Calculated properties

dissociation of adsorbed CHCC into adsorbed CCC and H on the Ni/Si-terminated NiSi(111) surface by rev-vdW-DF2 (remark: this method missed its lab check) => activation barrier from the adsorbed reactant 1.72 eV
reaction Ni(CH2CCH2)* → Ni* + CH2CCH2* on Ni-terminated δ-Ni2Si(100) (axes b < a < c) by optB88-vdW//rev-vdW-DF2 (remark: the same calculation in rev-vdW-DF2 missed its lab check) => activation barrier from the adsorbed reactant 0.36 eV